First-principles data

Q: What does vdW-DF2 give for Sn2Ge3Se5 (space group Immm) (+3% biaxial strain in the (001) plane, other dimensions held)?
A: The E(ε) − E(0) is 14.77 meV/atom and the avg. in-plane stress (+ = tension) is 2.691 GPa.

Q: What does DFT-PBEsol give for cubic perovskite potassium tantalate ((110) biaxial strain, ε = +1%)?
A: The E(ε) − E(0) is 2.934 meV/atom and the avg. in-plane stress (+ = tension) is 3.899 GPa.

Task: estimate the DFT-r2SCAN result for monoclinic CKN5O2 (space group Cc) ((001) biaxial strain, ε = -1.5%).
Answer: E(ε) − E(0) 0.932 meV/atom and avg. in-plane stress (+ = tension) -0.454 GPa

Task: estimate the GFN1-xTB (tight binding) result for hexagonal Co6Si6Zr (space group P6/mmm) (strained +2.25% in shear between [1-100] and [0001]).
Answer: E(ε) − E(0) 1.534 meV/atom and shear stress 1.716 GPa

Task: estimate the DFT-PBEsol result for cubic AuIn2 (space group Fm-3m) (strained +5.4% in shear between [001] and [110]) (remark: doubtful).
Answer: E(ε) − E(0) 4.386 meV/atom

Q: What does N12 give for In4N3P (space group Cm) (+2.4% biaxial strain in the (001) plane)?
A: The E(ε) − E(0) is 10.58 meV/atom and the avg. in-plane stress (+ = tension) is 4.125 GPa.

Task: estimate the r²SCAN+D3(BJ) result for monoclinic C5H4N2Se2 (space group P2_1/m) ((010) biaxial strain, ε = -1%).
Answer: E(ε) − E(0) 0.491 meV/atom and avg. in-plane stress (+ = tension) -0.695 GPa

Q: What does CHGNet 0.3.0+D3(BJ) (machine-learned potential) give for 1T-hafnium disulfide (uniaxially strained by -1% along [0001])?
A: The E(ε) − E(0) is 0.171 meV/atom and the tension-positive uniaxial stress is -0.259 GPa.

Task: estimate the SevenNet-0 (machine-learned potential) result for triclinic PdPt3Si4 (space group P-1) (uniaxially strained by -4.5% along [100]).
Answer: E(ε) − E(0) 9.280 meV/atom and tension-positive uniaxial stress -4.483 GPa

Task: estimate the PET-MAD-S 1.6 (machine-learned potential) result for cubic AgRh7 (space group Fm-3m) ((001) biaxial strain, ε = +1.2%).
Answer: E(ε) − E(0) 3.956 meV/atom and avg. in-plane stress (+ = tension) 3.723 GPa

Q: What does DFT-PBEsol give for VFe2Ni3 (space group P4/mmm) (+2.4% biaxial strain in the (001) plane, other dimensions held) (remark: doubtful)?
A: The E(ε) − E(0) is 16.59 meV/atom.

Task: estimate the SevenNet-0 (machine-learned potential) result for Ti4O5 (space group I4/m) (+2% biaxial strain in the (001) plane).
Answer: E(ε) − E(0) 6.562 meV/atom and avg. in-plane stress (+ = tension) 4.918 GPa

Task: estimate the r²SCAN+rVV10 result for NbMoCr3C2 (space group Cm) (+2% uniaxial strain along [001]).
Answer: E(ε) − E(0) 2.441 meV/atom and tension-positive uniaxial stress 3.990 GPa

Task: estimate the rev-vdW-DF2 result for trigonal Hf2NbSe3Te3 (space group P3m1) ((0001) biaxial strain, ε = +2%) (remark: doubtful).
Answer: E(ε) − E(0) 7.460 meV/atom

Q: What does DFT-r2SCAN give for a 2D slab of HfS2Te2Zr (uniaxial strain of +1.5% in the sheet plane, transverse to the shortest primitive vector, no Poisson relaxation)?
A: The E(ε) − E(0) is 1.821 meV/atom and the 2D uniaxial stress σ (positive in tension) is 0.989 N/m.

Task: estimate the PET-OMat-S (machine-learned potential) result for YSc2Al2N5 (space group C2/m) (+1% biaxial strain in the (001) plane, other dimensions held).
Answer: E(ε) − E(0) 3.159 meV/atom and avg. in-plane stress (+ = tension) 4.501 GPa

Task: estimate the DFT-PBEsol result for trigonal Ge5SiSn6 (space group P3m1) ((0001) biaxial strain, ε = -2.4%) (remark: doubtful).
Answer: E(ε) − E(0) 10.47 meV/atom

Q: What does DFT-r2SCAN give for rhombohedral CuScSeTe (space group R3m) (uniaxially strained by -3% along [11-20])?
A: The E(ε) − E(0) is 3.692 meV/atom and the tension-positive uniaxial stress is -1.427 GPa.

Task: estimate the MACE-MPA-0 (machine-learned potential) result for BaCaMnCoO5 (space group I4/mmm) (+2% uniaxial strain along [001], other dimensions held).
Answer: E(ε) − E(0) 2.252 meV/atom and tension-positive uniaxial stress 2.713 GPa

Task: estimate the PET-OMAD-S (machine-learned potential) result for hexagonal AuNiSn (space group P-62m) ((11-20)-plane biaxial strain: +1.6%, cell clamped out of plane).
Answer: E(ε) − E(0) 6.620 meV/atom and avg. in-plane stress (+ = tension) 3.849 GPa

Q: What does PET-OMat-S (machine-learned potential) give for orthorhombic nickel monosilicide (space group Pmmn) (strained +3.6% in shear between [100] and [001])?
A: The E(ε) − E(0) is 6.042 meV/atom and the shear stress is 4.491 GPa.

Task: estimate the DFT-PBEsol result for RaAs2O6 (space group P-31m) (+0.8% uniaxial strain along [1-100]).
Answer: E(ε) − E(0) 0.420 meV/atom and tension-positive uniaxial stress 1.391 GPa

Task: estimate the PET-OMat-S (machine-learned potential) result for orthorhombic Ca2Ga2O5 (space group Ima2) ((001)-plane biaxial strain: +2%, cell clamped out of plane).
Answer: E(ε) − E(0) 9.043 meV/atom and avg. in-plane stress (+ = tension) 5.515 GPa

Task: estimate the MACE-MPA-0 (machine-learned potential) result for monoclinic CaGa2La2Ni4 (space group C2/m) (strained +1.5% in shear between [001] and [010]).
Answer: E(ε) − E(0) 0.334 meV/atom and shear stress 0.369 GPa